- V₂CrNi (P4₂/mmc, #131): DFT-r2SCAN rigidity modulus 112 GPa, Young's modulus of elasticity 279 GPa
- Cs₂Hg₃Sn₂ (P-43m, #215): DFT-r2SCAN volume 42.2 Å3/atom